According to optB88-vdW//rev-vdW-DF2, the reaction SiHCl3* → SiCl3* + H* on Ru/Si-terminated CsCl-type RuSi(110) (remark: the same calculation in rev-vdW-DF2 missed its lab check; the path may rise further; it probably has a faster way to split; only an estimate, as no saddle converged) has a reaction barrier measured from the adsorbed reactant of 0.00 eV and an E_a,app (from the gas-phase reactant) of -0.43 eV.

According to optB88-vdW//rev-vdW-DF2, the reaction Si2H6* → 2 SiH3* on Mo(110) precovered with 8.9 Cl per nm² (1.12 nm² cell) (remark: the same calculation in rev-vdW-DF2 missed its lab check on clean surfaces' barriers; an adsorbed state may be short-lived; the layer rearranges into a higher form than its reference, and a lower one may exist; only an estimate, as no saddle converged) has a reaction barrier measured from the adsorbed reactant of 1.69 eV.

According to optB88-vdW//rev-vdW-DF2, dissociation of adsorbed cyclo[C(CHCH)CHCHCHCH] into cyclo[C(CHC)CHCHCHCH]* and H* on Ir(111) (remark: the same calculation in rev-vdW-DF2 missed its lab check) has a reaction barrier measured from the adsorbed reactant of 0.62 eV.

According to r²SCAN+rVV10//rev-vdW-DF2, the loss of one H atom from adsorbed CH3CHO to the Cu(111) surface, leaving CH3CO* and H* (remark: the same calculation in rev-vdW-DF2 missed its lab check) has a reaction barrier measured from the adsorbed reactant of 0.68 eV and an E_a,app (from the gas-phase reactant) of 0.15 eV.

At the optB88-vdW//rev-vdW-DF2 level, the reaction Al(CH3)* → Al* + CH3* on Al-terminated RuAl(100) (remark: the same calculation in rev-vdW-DF2 missed its lab check) shows a reaction barrier measured from the adsorbed reactant of 0.11 eV.

At the optB88-vdW//rev-vdW-DF2 level, the reaction SiCl2N(CH3)2* → SiClN(CH3)2* + Cl* on Si-terminated TiSi(210) (axes b < c < a) (remark: the same calculation in rev-vdW-DF2 missed its lab check) shows a reaction barrier measured from the adsorbed reactant of 0.02 eV.

According to r²SCAN+rVV10//rev-vdW-DF2, the reaction CF3C(O)2CHC(CF3)O* → hfac* + O* on Ru(0001) (hfac: hexafluoroacetylacetonate) (remark: the same calculation in rev-vdW-DF2 missed its lab check) has a reaction barrier measured from the adsorbed reactant of 0.35 eV.

According to r²SCAN+rVV10//rev-vdW-DF2, the reaction Rh(CH2CHCH)(CO)2* → Rh(CO)2* + CH2CHCH* on Rh(111) precovered with 9.9 O per nm² (1.01 nm² cell) (remark: the same calculation in rev-vdW-DF2 missed its lab check on clean surfaces' barriers; the layer rearranges into a higher form than its reference, and a lower one may exist; the search may have missed a lower arrangement of the layer; the slab's lower magnetic state isn't used) has a reaction barrier measured from the adsorbed reactant of 1.60 eV and a reverse barrier referenced to the products adsorbed separately of 1.67 eV.

According to optB88-vdW//rev-vdW-DF2, CH3C_ad → CH2C_ad + H_ad on the (010) facet of ScSi terminated by both Sc and Si (axis lengths c < a < b) (remark: the same calculation in rev-vdW-DF2 missed its lab check) has a reaction barrier measured from the adsorbed reactant of 0.85 eV.

According to RPBE//rev-vdW-DF2, CH3CH(CH3)O(a) → CH3CHCH3(a) + O(a) on the Si-terminated (111) face of TiSi2, Strukturbericht C54 has a reaction barrier measured from the adsorbed reactant of 1.24 eV.

At the optB88-vdW//rev-vdW-DF2 level, the reaction AlH(acac)* → AlH* + acac* on Al/Co-terminated CoAl(110) (acac: acetylacetonate) (remark: the same calculation in rev-vdW-DF2 missed its lab check; a much lower path may exist; an earlier saddle may be higher) shows a reaction barrier measured from the adsorbed reactant of 1.98 eV.

At the r²SCAN+rVV10//rev-vdW-DF2 level, the reaction Mo((CH3)3CN)2(N(CH3)2)(NH)* → Mo((CH3)3CN)2(NH)* + N(CH3)2* on Mo/N-terminated β-Mo2N(001) (remark: the same calculation in rev-vdW-DF2 missed its lab check; the program warned about an electronic state) shows a reaction barrier measured from the adsorbed reactant of 0.86 eV.